{"formula": "Rb2HgSe2", "sg": "Ibam", "xc": "r²SCAN+rVV10", "magnetic moment [μ_B/atom]": 0.00}
{"formula": "monoclinic Zn4Fe4Rh3RuO16", "sg": "C2/m", "xc": "HSE06", "magnetic moment [μ_B/atom]": 0.04}
{"formula": "iota-phase Ce7O12", "xc": "r2SCAN", "remark": "the magnetic order is undecided", "magnetic moment [μ_B/atom]": 0.21}
{"formula": "cubic Fe13Pb3", "sg": "Pm-3m", "xc": "r2SCAN", "magnetic moment [μ_B/atom]": 2.19}
{"formula": "tetragonal ThGeTe", "sg": "I4/mmm", "xc": "r2SCAN", "magnetic moment [μ_B/atom]": 0.00}
{"formula": "tetragonal Zr2Ni2Pd", "sg": "P4/mbm", "xc": "r2SCAN", "magnetic moment [μ_B/atom]": 0.00}
{"formula": "Pd15P2", "sg": "R-3", "xc": "r²SCAN+rVV10", "magnetic moment [μ_B/atom]": 0.00}
{"formula": "monoclinic K2(SH)I", "sg": "P21/m", "xc": "r²SCAN+rVV10", "magnetic moment [μ_B/atom]": 0.00}
{"formula": "monoclinic ZrNbTe4", "sg": "C2/m", "xc": "r²SCAN+D4", "remark": "the magnetic order is undecided", "magnetic moment [μ_B/atom]": 0.06}
{"formula": "tetragonal K3Zn2F7", "sg": "I4/mmm", "xc": "r2SCAN", "magnetic moment [μ_B/atom]": 0.00}
{"formula": "monoclinic Ho2MgTiO6", "sg": "P21/c", "xc": "r2SCAN", "remark": "4f moments left out", "magnetic moment [μ_B/atom]": 0.00}
{"formula": "AlOI", "sg": "Pca21", "xc": "r²SCAN+rVV10", "magnetic moment [μ_B/atom]": 0.00}